First-principles data

DFT-PBE predicts that ordered Hg0.4Zn0.6Se0.2Te0.8 (Imm2, #44) (-1.5% biaxial strain in the (001) plane) has a volume of 31.0 A^3/atom.
SevenNet-l3i5 (machine-learned potential) gives TiTa2Nb5C4 (P3m1) a volume of 14.1 A^3/atom.